First-principles data

When S-site Br ($\mathrm{Br_{S}}$) (site 2 of 3) in In$_{2}$S$_{3}$ [Pbam] (1 in every 24 substituted) is calculated with r2SCAN+D3(BJ) (remark: doubtful), the energy of substitution is 0.73 eV.
We ran MS-B86bl on Nb-site Hf ($\mathrm{Hf_{Nb}}$) in NbPd$_{2}$Al$_{3}$ [P4/mmm] (1 in every 4 substituted) (remark: doubtful: it includes the strain energy of another functional's geometry) and found that its energy of substitution is -0.26 eV.
When In-site Tl ($\mathrm{Tl_{In}}$) in Ti$_{5}$In$_{2}$N$_{3}$ [R$\bar{3}$m] (1 in every 8 substituted) is calculated with r2SCAN, the energy of substitution is 0.62 eV.
When C-site As ($\mathrm{As_{C}}$) (next to 3 Nb and 1 Si) in NbMo$_{2}$SiC$_{4}$ [P3m1] (1 in every 16 substituted) is calculated with PET-OMAD-S (machine-learned potential), the energy of substitution is 0.44 eV.
When Ge-site Si ($\mathrm{Si_{Ge}}$) in YAlGeO$_{5}$ [Pbam] (1 in every 4 substituted) is calculated with MACE-MPA-0 (machine-learned potential), the energy of substitution is -2.92 eV.
When Bi-site Mn ($\mathrm{Mn_{Bi}}$) in Bi$_{2}$O$_{2}$Te [I4/mmm] (1 in every 10 substituted) is calculated with r2SCAN, the energy of substitution is -0.94 eV.
We ran rVV10 on vanadium-site In ($\mathrm{In_{V}}$) in Hf$_{2}$VTe$_{6}$ [P$\bar{1}$] (1 in every 4 substituted) and found that its energy of substitution is 0.49 eV.
We ran WC on Cu-site Cd ($\mathrm{Cd_{Cu}}$) in CuInHfSe$_{4}$ [Imma] (1 in every 4 substituted) (remark: doubtful: it includes the strain energy of another functional's geometry) and found that its energy of substitution is -0.48 eV.
When C-site P ($\mathrm{P_{C}}$) (site 6 of 6) in GeSi$_{3}$C$_{3}$Sn [P1] (1 in every 12 substituted) is calculated with HSE06, the energy of substitution is 0.09 eV.
When Bi-site Rh ($\mathrm{Rh_{Bi}}$) in Bi$_{2}$Si$_{3}$O$_{9}$ [P6$_{3}$/m] (1 in every 4 substituted) is calculated with SevenNet-0 (machine-learned potential), the energy of substitution is 3.66 eV.
We ran PBEsol on Zn substituting for Al (site 1 of 2) in Ga3AlN3As [Cm] (1 in 4) (remark: doubtful: it relaxed to a cell whose proportions differ from the given one's by over 8%) and found that its energy of substitution is 1.55 eV.
When Se substituting for N (next to 2 Nb and 4 Zr) in Zr2TiNb2N5 [I4mm] (1 in 25) is calculated with HSE06 (remark: doubtful: it includes the strain energy of another functional's geometry), the energy of substitution is 5.13 eV.